Crystal, Space group, System, Method, Average volume per atom [A^3/atom]
PtPdFe3, #107, -, EAM (force field), 12
Cs3KRb2O6, #44, (001) in-plane biaxial strain of -1.2%, PBEsol, 23